First-principles data

| Formula | Symmetry | Functional | Result |
|---|---|---|---|
| CoPtTe4 | C2/m | r2SCAN+rVV10 | average partial charge on cobalt by Bader partitioning 0.14 e; average partial charge on platinum by Bader partitioning -0.47 e; average partial charge on tellurium by Bader partitioning 0.08 e |
| La3OS3 | Pnma | r²SCAN | average partial charge on lanthanum by Bader partitioning 1.83 e; average partial charge on oxygen by Bader partitioning -1.36 e; average partial charge on sulfur by Bader partitioning -1.38 e |
| V9Mo | C2/m, monoclinic | r²SCAN | average partial charge on vanadium by Bader partitioning 0.13 e; average partial charge on molybdenum by Bader partitioning -1.13 e |
| Ba2CdBiAs | Cmc21 | r2SCAN+rVV10 | average partial charge on barium by Bader partitioning 1.29 e; average partial charge on cadmium by Bader partitioning 0.17 e; average partial charge on bismuth by Bader partitioning -1.32 e; average partial charge on arsenic by Bader partitioning -1.42 e |
| KRuBr6 | F-43m, cubic | r2SCAN+rVV10 | average partial charge on potassium by Bader partitioning 0.88 e; average partial charge on ruthenium by Bader partitioning 1.21 e; average partial charge on bromine by Bader partitioning -0.35 e |
| Y5Co2In2 | P-1, triclinic | r²SCAN | average partial charge on yttrium by Bader partitioning 1.41 e; average partial charge on cobalt by Bader partitioning -1.98 e; average partial charge on indium by Bader partitioning -1.54 e |
| Ta3V8Au | P3m1, trigonal | r²SCAN | average partial charge on tantalum by Bader partitioning 0.36 e; average partial charge on vanadium by Bader partitioning 0.06 e; average partial charge on gold by Bader partitioning -1.55 e |
| C6H18Cl2N2O2 | P-1, triclinic | r2SCAN+rVV10 | average partial charge on carbon by Bader partitioning 0.34 e; average partial charge on hydrogen by Bader partitioning 0.23 e; average partial charge on oxygen by Bader partitioning -1.19 e; average partial charge on nitrogen by Bader partitioning -1.12 e; average partial charge on chlorine by Bader partitioning -0.77 e |
| La4RuCu | C2/c, monoclinic | r²SCAN | average partial charge on lanthanum by Bader partitioning 0.77 e; average partial charge on ruthenium by Bader partitioning -1.59 e; average partial charge on copper by Bader partitioning -1.47 e |
| Ti3CoAu | Cmcm, orthorhombic | r²SCAN | average partial charge on titanium by Bader partitioning 1.13 e; average partial charge on cobalt by Bader partitioning -1.51 e; average partial charge on gold by Bader partitioning -1.88 e |
| K8At3Br4 | C2/m | r2SCAN+rVV10 | average partial charge on potassium by Bader partitioning 0.81 e; average partial charge on astatine by Bader partitioning -0.82 e; average partial charge on bromine by Bader partitioning -0.88 e |
| MnAu2Zn6 | C2/m, monoclinic | r²SCAN | average partial charge on manganese by Bader partitioning 0.77 e; average partial charge on gold by Bader partitioning -0.93 e; average partial charge on zinc by Bader partitioning 0.18 e |
| Cu3GeO4 | Pmn21, orthorhombic | r2SCAN+U | average partial charge on copper by Bader partitioning 0.85 e; average partial charge on germanium by Bader partitioning 2.43 e; average partial charge on oxygen by Bader partitioning -1.24 e |
| BaLaScO4 | I4mm | r²SCAN | average partial charge on barium by Bader partitioning 1.51 e; average partial charge on lanthanum by Bader partitioning 2.11 e; average partial charge on scandium by Bader partitioning 2.05 e; average partial charge on oxygen by Bader partitioning -1.42 e |
| Sr5(O2)(PO4)3 | P63/m, hexagonal | r²SCAN | average partial charge on strontium by Bader partitioning 1.68 e; average partial charge on phosphorus by Bader partitioning 3.86 e; average partial charge on oxygen by Bader partitioning -1.43 e |
| K4Nb2OS10 | Pca21, orthorhombic | r2SCAN+rVV10 | average partial charge on potassium by Bader partitioning 0.85 e; average partial charge on niobium by Bader partitioning 2.08 e; average partial charge on oxygen by Bader partitioning -1.08 e; average partial charge on sulfur by Bader partitioning -0.65 e |